First-principles data

Calculations on a film, in (100) orientation, of sodium bisulfide (about 11 Å thick (on the ordered crystal's own axes)) with LDA+SOC yield an electron affinity of 2.36 eV.
With r2SCAN meta-GGA, we obtain for a film, in (001) orientation, of chromium monoboride (about 9 Å thick, with W for the outermost Cr) a density of states within about 0.2 eV of the Fermi level of 0.693 states/eV per atom.